{"compound": "monoclinic Ga3Al2As3Sb2", "space_group": "Cm", "method": "r2SCAN+rVV10", "ΔH_f [eV/atom]": -0.37}
{"compound": "monoclinic TaW2Mo4", "space_group": "Cm", "method": "PBEsol", "ΔH_f [eV/atom]": -0.08}
{"compound": "monoclinic KPbF2Br", "space_group": "C2/c", "system": "barium-for-potassium substitution, substituted fraction x = 1/6", "method": "HSE06", "substitution energy E_sub [eV]": -0.27}
{"compound": "tetragonal Ta3WRu2(101) slab", "space_group": "P4/mmm", "system": "9.0 Å thick layer", "method": "HISS", "vacuum work function [eV]": 4.32}
{"compound": "trigonal CaRu2O6(11-20) slab", "space_group": "P-31m", "system": "7.8 Å thick layer", "method": "r2SCAN", "theoretical band gap E_g [eV]": 0.00}
{"compound": "OsAl", "system": "(110)-cut slab, slab thickness of about 11 Å", "method": "r2SCAN", "DOS within ~0.2 eV of E_F [states/eV per atom]": 0.852}
{"compound": "monoclinic HfTiN2Se", "space_group": "C2/m", "method": "r2SCAN", "ΔH_f [eV/atom]": -1.68}
{"compound": "BaPt4Si4", "space_group": "I4/m", "system": "(001) surface, 6.9 Å film", "method": "PBEsol", "surface energy [J/m2]": 1.20}
{"compound": "hexagonal Sb2Te", "space_group": "P-3m1", "method": "rev-vdW-DF2", "remark": "doubtful", "DOS within ~0.4 eV of E_F [states/eV per atom]": 0.168}
{"compound": "cubic Laves phase ScIr2", "system": "yttrium-for-scandium substitution, substituted fraction x = 1/8", "method": "r2SCAN", "DOS within ~0.4 eV of E_F [states/eV per atom]": 0.753}
{"compound": "monoclinic InGa5PAs5", "space_group": "Pm", "system": "aluminum-for-gallium substitution (site 4 of 5), substituted fraction x = 1/10", "method": "r2SCAN", "substitution energy E_sub [eV]": -0.35}
{"compound": "InGaTe2", "space_group": "P3m1", "system": "sheet, 2 layers", "method": "r2SCAN+D3(BJ)", "cleavage energy E_cl [J/m2]": 0.24}